r²SCAN gives Zr incorporated on the Ga sublattice in zinc blende GaP (charge +1, atom: P with 4 Ga at 2.36 to 2.37 Å, 4.5 Å from the defect) a ground-state Bader charge of P of -0.80 e and a defect-induced change in the Bader charge on phosphorus of 0.00 e. r²SCAN gives P on In's site next to P on In's site in zinc-blende InP in F-43m (charge -2) a net atomic charge from Bader analysis for one P atom 5.3 Å from the center of the defect of -0.68 e, an avg. Bader charge (2 In sites, 6.4 Å from defect center) of 0.79 e and a net atomic charge from Bader analysis for one In atom 6.5 Å from the center of the defect of 0.79 e.